Simulation summary

ZrTa3C4 [No. 166] was studied in r²SCAN, where its mass density equals 12.28 g/cm³, its formation energy with respect to competing phases equals 4 meV atom⁻¹, its cohesive energy equals 8.29 eV/atom and its density of states at the Fermi energy equals 0.28 per eV per atom.

V5Se2S6 [C2/m] was studied in derived from the RPA on formation and cohesion (on r²SCAN's orbitals), where its gravimetric heat of formation (RPA, exothermic positive) equals 2.100 kJ/g.

Within r²SCAN+rVV10, a (10-17)-oriented Bi2Sb2S3 surface [No. 166] is found to have a surface energy σ of 0.6 J/m^2.

Within r²SCAN, a (311)-oriented TaCu3 surface [No. 225] is found to have a work function φ of 4.5 eV.

Within r²SCAN, Y2TeS [No. 160] is found to have an enthalpy of formation of -1.9 eV/atom.

Within r²SCAN+rVV10, a (221)-oriented Cs3SbS3 surface [No. 198] is found to have a surface energy σ of 0.3 J/m^2.

Within r²SCAN, Ni9SiSb2 [No. 123] is found to have a cell volume per atom of 12 Å³ per atom.

V5Al2C3 [R-3m] was studied in r²SCAN, where its cell volume per atom equals 11 Å³ per atom.